First-principles data

r2SCAN shifted to the HSE06 gap predicts that Nd1 O2 Pm1 S1 (space group #156) has a long-wavelength limit of the optical refractive index n$_{∞}$ of 2.18, an electronic contribution to the dielectric constant of 4.75, a 589 nm refractive index of 2.24, a double refraction at long wavelengths of 0.002, a Δn at 589 nm of 0.001 and a constringence of 27.

hybrid DFT (HSE06) predicts that Cs2PuF6 (space group P-3m1) has a calculated smallest direct gap of 3.98 eV.

r2SCAN+rVV10 gives C$_{17}$H$_{14}$ClNO$_{5}$ (space group #2) a conduction-band density-of-states effective mass of 13 mₑ, an effective conduction band density of states (300 K) of 1.2e+21 cm^-3, an energy separation between the two lowest conduction bands of 0.22 eV, a hole effective mass of 28 mₑ, a density-of-states mass m$_{d}$* for holes of 12 mₑ and a N$_{v}$ at 300 K of 9.8e+20 cm^-3.

hybrid DFT (HSE06) gives Ba2 Cs1 H11 Mn2 (space group #139) a calculated E$_{g}$ (one spin channel) of 4.73 eV.

hybrid DFT (HSE06) predicts that In4 Mg1 Se8 Sn1 (space group #160) has a calculated band gap E$_{g}$ of 0.00 eV.

r2SCAN+rVV10 predicts that Br1 Cl2 Cs1 Sr1 (space group #123) has an energy above the convex hull of 52 meV atom⁻¹, a crystal binding energy relative to isolated atoms of 3.90 eV/atom and a density ρ of 3.29 g/cm³.

DFT (r2SCAN) predicts that Sr3Au4Al4 (space group I-43m) has an electron occupation of the 5d subshell per gold atom of 9.7, an E$_{F}$-referenced center of mass of the occupied Au 5d partial DOS of -5.27 eV, an electron occupation of the 3p subshell per aluminum atom of 2.7 and an E$_{F}$-referenced center of mass of the occupied Al 3p partial DOS of -3.03 eV.

DFT (r2SCAN) predicts that Rh5Pt4 (space group I4/mmm) has a volume per atom of 14.4 Å³/atom.

r2SCAN+rVV10 gives C$_{6}$H$_{7}$ClINO$_{4}$ (space group #2) an electron occupation of the 2p subshell per nitrogen atom of 3.8, a N 2p-band center vs. VBM (occupied states) of -8.53 eV, an electron occupation of the 5p subshell per iodine atom of 4.9, an I 5p-band center vs. VBM (occupied states) of -1.30 eV, an electron occupation of the 3p subshell per chlorine atom of 1.4 and a Cl 3p-band center vs. VBM (occupied states) of -8.68 eV.

DFT (r2SCAN) gives Pt1 Zr5 (space group #8) an unscreened free-electron (Drude) plasma energy of 2.73 eV, a smallest principal value of unscreened ħω_p of 2.25 eV, a lowest volume plasmon energy E$_{p}$ of 15.46 eV, a plasmonic quality factor −ε$_{1}$/ε$_{2}$ at 633 nm of 0.12, an opaque-surface solar absorptance α$_{sol}$ of 37 % and a daylight transmittance of a 10 nm film of 19 %.

r2SCAN+rVV10 shifted to the HSE06 gap gives Al4 Sr1 Te7 (space group #31) a calculated E$_{onset}$ − E$_{g}$ of 0.40 eV, a direct-transition absorption onset at α = 10 × 10⁴ cm⁻¹ of 3.26 eV, an α$_{direct}$ at λ = 589 nm of 0.00 per μm and a maximum theoretical PV efficiency for a 0.5-micrometer-thick absorber (direct absorption only) of 7.9 %.

DFT (r2SCAN) gives Ag2 Ca1 Ge1 S4 (space group #121) a hole effective mass in the ab plane of 0.31 mₑ and a hole mass parallel to the c-axis of 1.7 mₑ.

DFT (r2SCAN) gives Ag2 Au6 Pd3 (space group #12) a calculated band gap E$_{g}$ of 0.00 eV.

DFT (r2SCAN) gives afwillite (Ca$_{3}$Si$_{2}$O$_{6}$(OH)$_{2}$·2H$_{2}$O) an elastic stiffness C11 of 130 GPa, an elastic stiffness C12 of 40.8 GPa, an elastic stiffness C13 of 55.3 GPa, an elastic stiffness C22 of 126 GPa, an elastic stiffness C23 of 47.2 GPa and an elastic stiffness C33 of 152 GPa.

DFT (r2SCAN) predicts that Al2 In1 Ni3 (space group #123) has an elastic stiffness C11 of 214 GPa, an elastic stiffness C12 of 145 GPa, an elastic stiffness C13 of 118 GPa, an elastic stiffness C33 of 242 GPa, an elastic stiffness C44 of 93.2 GPa and an elastic stiffness C66 of 105 GPa.

DFT (r2SCAN) predicts that Nb3 O9 Pr1 (space group #14) has a m$_{h}$* along b of 5.7 mₑ, a hole effective mass at 28° from the normal to the bc plane of 8.3 mₑ and a hole mass 10° off [10$\bar{1}$] of 9.5 mₑ.

DFT (r2SCAN) gives Ca2 Cu1 Rh2 Si3 (space group #38) a Fermi-level density of states of 0.32 per eV per atom.

r2SCAN shifted to the HSE06 gap predicts that Cu1 O6 Pt1 Ta1 (space group #102) has a long-wavelength limit of the optical refractive index n$_{∞}$ of 3.07, an electronic contribution to the dielectric constant of 9.43, a 589 nm refractive index of 3.20, a double refraction at long wavelengths of 0.040, a Δn at 589 nm of 0.350 and a direct-transition absorption onset at α = 1 × 10⁴ cm⁻¹ of 1.54 eV.

DFT (r2SCAN) predicts that Cu2 La1 O4 (space group #15) has an elastic stiffness C11 of 201 GPa, an elastic stiffness C12 of 117 GPa, an elastic stiffness C13 of 119 GPa, an elastic stiffness C22 of 357 GPa, an elastic stiffness C23 of 122 GPa and an elastic stiffness C33 of 192 GPa.

r2SCAN+rVV10 gives Au2 Ba1 Se4 Sn1 (space group #23) a bulk modulus K of 32 GPa.

DFT (r2SCAN) predicts that Cu1 Li1 O2 Pu2 Se2 (space group #115) has a magnetization of 0.84 T.

DFT (r2SCAN) predicts that P1 Se1 Zr1 (space group #71) has a V$_{zz}$ at the Se nucleus of -2.14 ×10²¹ V/m² and a Se quadrupolar asymmetry parameter η$_{Q}$ of 0.77.

DFT (r2SCAN) predicts that Hf3 Mg1 Ru4 (space group #123) has a V$_{zz}$ at the Mg nucleus of -0.13 ×10²¹ V/m², a Mg quadrupolar asymmetry parameter η$_{Q}$ of 0.00, a magnitude of the Mg quadrupole coupling constant of 0.622 MHz and a highest pure quadrupole resonance frequency of magnesium of 0.187 MHz.

DFT (r2SCAN) predicts that Ba1 Cu1 Lu1 S3 (space group #63) has a nearest-neighbour Cu–S distance of 2.32 Å, a nearest-neighbour Lu–S distance of 2.66 Å and a nearest-neighbour Ba–S distance of 3.13 Å.